Computed values

[DFT-PBEsol] Zn2CdTe3 (space group #36): directionally averaged hole effective mass (harmonic mean) = 0.207 mₑ, Voigt–Reuss–Hill shear modulus = 19.35 GPa, Hill-averaged Young's modulus = 50.97 GPa, Poisson's ratio (Hill) = 0.317, speed of sound (longitudinal, polycrystalline) = 3.532 km s⁻¹